{"formula": "γ-Cu3SbS3", "xc": "r²SCAN", "bulk modulus [GPa]": 46}
{"formula": "SrGa2", "sg": "P6/mmm", "xc": "r²SCAN", "bulk modulus [GPa]": 48}